DFT results

formula & case & method & remark & zinc-67 quadrupolar coupling C_Q [MHz] \\
\hline
reduced-density amorphous InGaZnO$_{4}$ (ρ = 5.53 g cm⁻³) & Zn atom (bonded to 4 O; 2.99 Å from the defect) at an O vacancy (charge 0; the missing O was bonded to 1 In and 2 Ga; nearest metals Ga at 1.6 Å, In at 1.7 Å, Ga at 2.5 Å, Zn at 3.0 Å and Ga at 3.5 Å) & HSE06 on r²SCAN geometries & such values missed their lab check; a learned potential made the glass & 15.7 \\